Task: estimate the r2SCAN result for WRe₅Ga₆Si₆ (Cmm2).
Answer: total magnetic moment per atom 0.00 Bohr magnetons per atom

Task: estimate the r2SCAN result for NaCa3GaSb2Te2 (P21/c).
Answer: total magnetic moment per atom 0.00 Bohr magnetons per atom

Task: estimate the r2SCAN+rVV10 result for Na₃Au (Cmcm).
Answer: total magnetic moment per atom 0.00 Bohr magnetons per atom

Task: estimate the r2SCAN result for YPt₄B (P6/mmm).
Answer: total magnetic moment per atom 0.00 Bohr magnetons per atom

Q: What does HSE06 give for Pd₂PtAs (I4̄)?
A: The total magnetic moment per atom is 0.00 Bohr magnetons per atom.

Task: estimate the r2SCAN result for zircon DyVO₄ (remark: 4f moments left out).
Answer: total magnetic moment per atom 0.00 Bohr magnetons per atom

Q: What does r2SCAN give for Ti₄Al₂C₃ (P3̄m1)?
A: The total magnetic moment per atom is 0.00 Bohr magnetons per atom.

Task: estimate the r2SCAN+U result for CrVO₃ (R32).
Answer: total magnetic moment per atom 0.00 Bohr magnetons per atom

Task: estimate the r2SCAN result for CuP3 (I-42d).
Answer: total magnetic moment per atom 0.00 Bohr magnetons per atom

Q: What does r2SCAN+U give for Na₃MoO₅ (P4₂/ncm) (remark: the magnetic order is undecided)?
A: The total magnetic moment per atom is 0.11 Bohr magnetons per atom.

Task: estimate the r2SCAN+rVV10 result for LiTaO₂ (P6₃/mmc).
Answer: total magnetic moment per atom 0.00 Bohr magnetons per atom

Task: estimate the LDA result for Ni₄Ga₃Ge₄ (R3m).
Answer: total magnetic moment per atom 0.00 Bohr magnetons per atom

Q: What does PBEsol give for Ta6PdTe (Cmcm)?
A: The total magnetic moment per atom is 0.00 Bohr magnetons per atom.

Q: What does r2SCAN give for In₂GaAlP₄ (P4̄2c)?
A: The total magnetic moment per atom is 0.00 Bohr magnetons per atom.

Task: estimate the r2SCAN result for pyrite-type GeN₂ (Pa3̄).
Answer: total magnetic moment per atom 0.00 Bohr magnetons per atom

Task: estimate the r2SCAN+rVV10 result for Zn₂Be₈Se₇S₃ (P1).
Answer: total magnetic moment per atom 0.00 Bohr magnetons per atom